First-principles data

Crystal & Symmetry & Case & Method & Result \\
\hline
Cu₂Au₅In & P4/mmm & - & DFT (r2SCAN) & surface energy of the most stable facet and termination 0.81 J/m2; work function of the most stable termination of the lowest-energy surface 4.46 eV \\
Ca₂₄CrRu₅O₃₆ & P3̄ & - & DFT (r2SCAN) & formation energy per atom -2.73 eV/atom \\
Ta₃Se₄ & R3̄ & - & r2SCAN+rVV10 & magnetic moment per atom 0.00 μB/atom \\
Hf20Zr4C16Br & P1 & no spin & DFT (r2SCAN) & computed Eg 0.00 eV \\